According to MACE-MPA-0 (machine-learned potential), rhombohedral gallium bismuthide (R-3m, No. 166) has an energy relative to the CsCl type structure of 42.96 meV/atom. According to MACE-MPA-0 (machine-learned potential), orthorhombic TiTa2NbC4 (Cmmm, No. 65) (+1.6% biaxial strain in (001), no Poisson relaxation) has an energy relative to the unstrained cell of 13.49 meV/atom and a mean in-plane stress, positive in tension of 11.82 GPa. According to MACE-MPA-0 (machine-learned potential), tetragonal ordered Si2.5Ge0.5C2 (I-4m2, No. 119) ([001] axis strained uniaxially by +0.5%) has a volume of 12.2 Å³ per atom. At the MACE-MPA-0 (machine-learned potential) level, Mn2FeSb (F-43m) shows a lowest optical phonon at the zone centre (negative if imaginary) of 151.2 cm⁻¹. At the PBEsol level, monoclinic ordered Ge0.5Si0.5O2 (P21, No. 4) ((001)-plane biaxial strain: -0.75%) shows a computed smallest direct gap of 3.954 eV. According to PBE, half-Heusler TiNiSi ((110)-plane biaxial strain: -2.4%) has a computed band gap of 0.64 eV. At the r²SCAN+rVV10 level, tetragonal ordered SnGe2Ta0.5Nb1.5Sb (I4mm, No. 107) (at the lattice parameters of Bi2TaNb3Ge4Sb2) shows a computed band gap of 0.00 eV. According to LDA, tetragonal ordered SnSe0.5Te0.5 (P4/mmm, No. 123) (remark: doubtful: it includes the strain energy of another functional's geometry) has a formation energy of -0.31 eV per atom.